First-principles data

* MgVMoO4 (C2221, no. 20): r2SCAN+U density 4.91 g/cm^3, decomposition energy ΔE_d (compound minus competing phases) 3 meV per atom
* Eu2VO4 (I4/mmm, no. 139): DFT-r2SCAN density 7.74 g/cm^3, decomposition energy ΔE_d (compound minus competing phases) -31 meV per atom, cohesive energy 6.04 eV atom⁻¹, density of states at the Fermi energy 1.06 per eV per atom